Computed values

| formula | space group | system | theory | shear elastic modulus [GPa] | E-modulus [GPa] | experimental value |
|---|---|---|---|---|---|---|
| NdNbN2 | Fd-3m, No. 227 | - | GGA-PBE | 115 | 292 | - |
| CsYbCl3 | Pm-3m, No. 221 | - | r²SCAN+rVV10 | 18 | 45 | - |
| ScRu2 | P6_3/mmc, No. 194 | - | GGA-PBE | 49 | 135 | - |
| ZrB6 | Pm-3m, No. 221 | - | GGA-PBE | 43 | 119 | - |
| CaGd2SnC | P4/mmm, No. 123 | - | r²SCAN | 58.6 | 138 | - |
| calcium magnesium silicide | P-62m, No. 189 | spin-restricted | r²SCAN | 47 | 109 | - |
| ErRh3B2 | P6/mmm | - | GGA-PBE | 110 | 281 | - |
| SrCoIn4Sn | P4/mmm, No. 123 | spin-restricted | r²SCAN | 27 | 70 | - |
| CsNa3Th2F12 | P-1, No. 2 | - | r²SCAN | 12.7 | 33 | - |
| SrZnAl | P63/mmc | - | r²SCAN | 20 | 51 | - |
| La5S4Cl | I4/m, No. 87 | - | r²SCAN | 35 | 91 | - |
| Li4MgNiSn2 | Pmm2, No. 25 | - | r²SCAN | 35 | 83 | - |
| Pt2ZrS4 | I4_1/a, No. 88 | - | r²SCAN | 41 | 111 | - |
| Ni2MnSi | I4/mmm, No. 139 | - | r²SCAN | 57 | 156 | - |
| silica | I-42d, No. 122 | - | r²SCAN | 80.3 | 213 | SiO2 (amorphous, fused quartz): Young's modulus 70 GPa; SiO2 (amorphous, silica glass): shear modulus 31.2 GPa |
| ZnCr2O2Cl4 | C2/m, No. 12 | - | r²SCAN+rVV10 | 21 | 52 | - |
| EuTiN2 | Pmmn | - | r²SCAN | 61 | 158 | - |
| LaMo4C4 | I4/m, No. 87 | - | r²SCAN | 98 | 253 | - |
| Au4HgPbP4 | P21/m | - | r²SCAN+rVV10 | 29 | 78 | - |
| iron tetraboride | Pnnm, No. 58 | - | r²SCAN | 206 | 497 | - |
| RbTlF2 | Fd-3m, No. 227 | - | r²SCAN | 13 | 34 | - |
| Ti2B2Sb | P-6m2 | - | GGA-PBE | 85 | 217 | - |
| NiAs-type IrSn | P6_3/mmc, No. 194 | - | GGA-PBE | 54 | 146 | - |
| cobalt disilicide | Cmce, No. 64 | - | r²SCAN | 120 | 299 | CoSi2 (Fm-3m): Young's modulus 160 GPa |
| Sc2OsPt3Zn2 | R3m | - | r²SCAN | 35 | 98 | - |
| beryllium fluoride | C2/c, No. 15 | - | r²SCAN | 18.1 | 41 | - |
| KZn4Sb3 | P4/mmm, No. 123 | - | r²SCAN | 9 | 24 | - |
| K4Ta3O8(OH)2 | Amm2, No. 38 | - | r²SCAN | 77 | 191 | - |
| GdOsIr | Imma, No. 74 | - | r²SCAN | 65.1 | 177 | - |
| SrZrN2 | R-3m, No. 166 | - | r²SCAN+rVV10 | 119 | 289 | - |
| Sm3Pt4Al4 | Immm, No. 71 | - | GGA-PBE | 34.5 | 94 | - |
| B1 zirconium carbide | - | - | GGA-PBE | 162 | 392 | shear modulus 166 GPa (polycrystal, 298 K), Young's modulus 400 GPa (298 K) |